Computed values

crystal & symmetry & case & method & remark & result \\
\hline
monoclinic ordered In$_{0.125}$Al$_{0.875}$N & Cm & $\mathrm{K_{In}}$ center, an ordered alloy & DFT (r2SCAN) & - & K–N nearest-neighbour bond length for charge -1 2.25 angstrom; displacement of K from the lattice site in charge state -1 0.23 angstrom; K–N nearest-neighbour bond length for charge -2 2.33 angstrom; displacement of K from the lattice site in charge state -2 0.17 angstrom \\
wurtzite AlN & P63mc & K on Al's site & hybrid DFT (HSE06) & this charge state isn't settled & K–N nearest-neighbour bond length for charge -2 2.35 angstrom; displacement of K from the lattice site in charge state -2 0.13 angstrom \\